When Cl substituting for Ge in B20 RuGe (P213) (1 in 16) is calculated with r2SCAN+D3(BJ), the total spin moment ms of the cell is 1 Bohr magnetons and the maximum spin magnetic moment on a single atom is 0.224 Bohr magnetons.

We ran PBEsol+SOC on silver at the aluminum position (AgAl) in 3R-CuAlO2 (substitution level 1/16) and found that its total spin moment ms of the cell is 1.988 Bohr magnetons, its maximum spin magnetic moment on a single atom is 0.609 Bohr magnetons and its maximum absolute local orbital moment is 0.079 Bohr magnetons.

When antimony at the selenium position (SbSe) (14-fold site) in La4N2Se3 (C2/c, #15) (substitution level 1/12) is calculated with r²SCAN, the total spin moment ms of the cell is 1 Bohr magnetons and the maximum spin magnetic moment on a single atom is 0.456 Bohr magnetons.

We ran GGA-PBEsol on mercury at the copper position (HgCu) in CaCu2O4 (Pmna, #53) (substitution level 1/8) and found that its total spin moment ms of the cell is 1 Bohr magnetons and its maximum spin magnetic moment on a single atom is 0.172 Bohr magnetons.

We ran DFT-LDA on Sr4Sn2PO7 (Cmm2, #35) (large pair separation) (remark: doubtful) and found that its total spin moment ms of the cell is 0.375 Bohr magnetons and its maximum spin magnetic moment on a single atom is 0.052 Bohr magnetons.

When iron at the copper position (FeCu) in wurtzite-stannite Cu2ZnGeS4 (Pmn2_1, #31) (substitution level 1/8) is calculated with GGA-PBEsol, the total spin moment ms of the cell is 3.009 Bohr magnetons and the maximum spin magnetic moment on a single atom is 2.509 Bohr magnetons.

When vanadium at the chromium position in Mg2InCr3S8 (R-3m, #166) (substitution level 1/6) is calculated with r²SCAN (remark: not the ground state), the total spin moment ms of the cell is 17 Bohr magnetons and the maximum spin magnetic moment on a single atom is 2.929 Bohr magnetons.

When a neutral aluminum-site vacancy (VAl) (site 2 of 4) in GaAl4P2As3 (Imm2, #44) (30 atoms per supercell) is calculated with GGA-PBEsol (remark: doubtful: the moment doesn't fit the electron count, so bands are partly filled on this k-mesh), the total spin moment ms of the cell is 0.565 Bohr magnetons and the maximum spin magnetic moment on a single atom is 0.097 Bohr magnetons.

We ran r2SCAN+rVV10 on nickel at the phosphorus position (NiP) in wurtzite-derived Zn2PN3 (12.5% Ni-doped) and found that its total spin moment ms of the cell is 1 Bohr magnetons and its maximum spin magnetic moment on a single atom is 0.602 Bohr magnetons.

When a neutral Cu interstitial in KMnSbCl6 (P312) (27-atom cell) is calculated with r²SCAN, the total spin moment ms of the cell is 16 Bohr magnetons and the maximum spin magnetic moment on a single atom is 4.522 Bohr magnetons.

When a neutral bromine-site vacancy (VBr) in RbBrCl2 (P6_3/mmc, #194) (32 atoms per supercell) is calculated with GGA-PBEsol, the total spin moment ms of the cell is 0.952 Bohr magnetons and the maximum spin magnetic moment on a single atom is 0.159 Bohr magnetons.

When antimony at the aluminum position (SbAl) in AlN (F-43m, #216) (substitution level 1/27) is calculated with r2SCAN+rVV10, the total spin moment ms of the cell is 0.000 Bohr magnetons and the maximum spin magnetic moment on a single atom is 0.000 Bohr magnetons.